Calculated properties

According to DFT (PBEsol), monoclinic KNaSb₂O₄ [C2] has an electron band mass of 0.70 mₑ. According to r2SCAN meta-GGA, hexagonal LiF₂H [P6₃/mmc] (remark: doubtful: two programs disagree under PBEsol) has a static relative permittivity of 10.7. According to SG4, hexagonal BaMgCd [P6̄m2] (constrained to the BaMgAg lattice) has a DOS within ~0.2 eV of EF of 1.091 states/eV per atom, a mean Fermi velocity ⟨vF⟩ of 3.626 10⁵ m/s, an isotropically averaged Drude plasma energy of 4.174 eV, a free-carrier plasma energy in the ab plane of 4.363 eV, an intraband plasma energy for polarisation parallel to the c axis of 3.766 eV and a directionally averaged resistivity–mean free path product of 15.13 10⁻¹⁶ Ω m². At the WC level, tetragonal ScZrCoZn [P4mm] (shear strain of +1.5% between the [001] and [100] directions) shows a DOS within ~0.2 eV of EF of 0.776 states/eV per atom, a mean Fermi velocity ⟨vF⟩ of 2.591 10⁵ m/s, a DOS spin polarization near EF of 0.70 % and a highest spin magnetic moment among all atomic sites of 0.815 μ_B. According to DFT (PBEsol), monoclinic SrCu₂In₅ [C2/m] has an average volume per atom of 22.4 Å³/atom. According to r2SCAN meta-GGA, WGeSi [C2/m] has an average volume per atom of 14.2 Å³/atom. Experiment gives GaAs (F-43m) a formation enthalpy of -71 kJ/mol (298 K). At the RPA@r2SCAN level, hexagonal GaAs [P6₃/mmc] shows a ΔEf of 0.00 eV/atom. According to DFT (PBEsol), Ag2Ga2TeS3 [C2] has an electron band mass of 0.10 mₑ.